Computed values

With optB88-vdW//r²SCAN+rVV10, we obtain for the reaction Hf(NMe2)4 → C8H23HfN4* + H* (by C-H scission; Hf(NMe2)4 = tetrakis(dimethylamido)hafnium) at a full inhibitor layer of p-toluidine (bound by toluidine → C7H8N* + ½ H2; 1.9 per nm²), less one molecule per cell, on bare Ru(0001) (1.57 nm² cell) (remark: not checked against measurements) an ETS relative to the separated reactants of -1.58 eV, a ΔE‡ (from the adsorbed state) of 0.34 eV, an ETS(inhibited) − ETS(uninhibited), each at its best site of 1.14 eV and a ΔE, separated reactants → adsorbed products of -2.32 eV.
Calculations on the reaction [C4H7O]* + MoO2Cl2 → Cl* + [C4H7O]MoO2Cl* at a full inhibitor layer of butanal (bound by butanal → C4H7O* + ½ H2; 6.1 per nm²), less one molecule per cell, on clean Co(0001) surface (1.47 nm² surface unit cell) with rev-vdW-DF2//r²SCAN+rVV10 (remark: not checked against measurements; the reference layer relaxed to a lower form; the top may be a constrained point on the way into the layer) yield an ETS relative to the separated reactants of -0.22 eV.
With HSE06-D3(BJ)//r²SCAN+rVV10, we obtain for the reaction MoOCl4 → MoOCl3* + Cl* (opening one of the surface's Si-Si bonds) on Si(110), with one H on each top Si atom (1.25 nm² cell) (remark: r2SCAN+rVV10 missed its lab check on barriers; a higher saddle may lie on the way; a spin crossing wasn't calculated; an approximate top, which may be no true saddle; its electronic state is in doubt) an ETS relative to the separated reactants of 0.75 eV.
With optB88-vdW//r²SCAN+rVV10, we obtain for the reaction O-H* + HfCl4 → O-HfCl3* + HCl at a full inhibitor layer of 3-hexyne (bound by hexyne + H* → C6H11*; 3.1 per nm²) on TiN(111) terminated by a full O overlayer where the next N plane would sit, with one H per three O (1.62 nm² surface unit cell) (remark: not checked against measurements; from a constrained structure, not a true saddle; the true top may be higher) an ETS relative to the separated reactants of 1.18 eV, a ΔE‡ (from the adsorbed state) of 1.74 eV and an ETS(inhibited) − ETS(uninhibited), each at its best site of 2.25 eV.